Simulation summary

Compound, Space group, Case, Method, Donor ionization energy ΔE_D from the conduction band edge [eV], Acceptor energy level E_A measured from the top of the valence band [eV], Ionisation energy of the defect's deepest level with respect to the closer band edge [eV]
β-FeP4, C2/c, interstitial N, "r²SCAN, against HSE06's band edges", 0.83, 0.90, 0.83
BiTaO4, Pnna, interstitial Na, "r²SCAN, against HSE06's band edges", 0.84, 3.63, 0.84